According to PET-OMat-S (machine-learned potential), Sr₃AsClBr₂ (P4/mmm) has a formation energy of -2.00 eV/atom.
At the PBEsol level, Cd₂Au₂La (I4/mmm) shows a formation energy of -0.53 eV/atom.
At the r2SCAN level, CdK₄As₂ (R3̄m) shows a formation energy of -0.55 eV/atom.
At the r2SCAN level, MnMoAs (P4̄3m) shows a formation energy of 0.17 eV/atom.